DFT results

Calculations on Hf3N8Sc5 (space group R-3m) with the bands' velocities (r2SCAN, with PBEsol's spin-orbit correction) yield a plasma energy in r2SCAN, with any correction for spin-orbit coupling of 6.04 eV. With the bands' velocities (r2SCAN, with PBEsol's spin-orbit correction), we obtain for P2Sc3Te (space group P6_3/mmc) a plasma energy in r2SCAN, with any correction for spin-orbit coupling of 3.04 eV. With the bands' velocities (r2SCAN, with PBEsol's spin-orbit correction), we obtain for Hf3N4Sc (space group Cmmm) (spin-orbit: if heavy) a plasma energy in r2SCAN, with any correction for spin-orbit coupling of 7.41 eV. Calculations on Bi2Sc3Te (space group I4/mmm) with the bands' velocities (r2SCAN, with PBEsol's spin-orbit correction) yield a plasma energy in r2SCAN, with any correction for spin-orbit coupling of 3.41 eV. With the bands' velocities (r2SCAN, with PBEsol's spin-orbit correction), we obtain for In2SbTe (space group P4/mmm) a plasma energy in r2SCAN, with any correction for spin-orbit coupling of 5.81 eV. With the bands' velocities (r2SCAN, with PBEsol's spin-orbit correction), we obtain for HfB12 (space group Fm-3m) a plasma energy in r2SCAN, with any correction for spin-orbit coupling of 6.73 eV. Calculations on Nb5W3 (space group Im-3m) (spin-orbit: if heavy) with the bands' velocities (r2SCAN, with PBEsol's spin-orbit correction) yield a plasma energy in r2SCAN, with any correction for spin-orbit coupling of 7.99 eV.